Simulation summary

| formula | system | theory | remark | ¹⁷O NMR quadrupolar coupling parameter C_Q [MHz] | η_Q |
|---|---|---|---|---|---|
| a-In–Ga–Zn–O with cation ratio In:Ga:Zn = 3:2:1 | O atom (bonded to 1 In, 1 Ga and 1 Zn; to 1 In, 1 Ga and 2 Zn without the defect; 3.69 Å from the defect) at an O vacancy holding two H (charge +2; as one H on metal and a hydroxyl; the missing O was bonded to 3 In and 1 Ga; nearest metals In at 2.1 Å, In at 2.2 Å, Ga at 2.4 Å, In at 2.4 Å and Ga at 3.7 Å) | r2SCAN meta-GGA | such values missed their lab check; a learned potential made the glass | 4.48 | 0.71 |